First-principles data

| Formula | Symmetry | System | Method | Result | lab value |
|---|---|---|---|---|---|
| YZrNi4Al2 | P-6m2 | on the lattice of ScZrNi4Al2 | r²SCAN | density of states within about 0.2 eV of the Fermi energy 0.685 states/eV per atom | - |
| rutile-type ZrO2 | No. 136 | ε_biax = +1% in the (001) plane | HSE06+BSE | lowest direct exciton binding energy 0.411 eV; index of refraction n at a wavelength of 589 nm accounting for electron-hole attraction 2.268 | unstrained ZrO2 (phase not stated): refractive index 2.19 (average index) |